Compound, Symmetry, Functional, Result
Lu(IO₃)F₂, "C2, no. 5", r2SCAN, r2SCAN band gap before spin-orbit correction 4.36 eV
CsPb₂PuBr₈, "P2/m, no. 10", r2SCAN+rVV10, heat of formation -1.45 eV/atom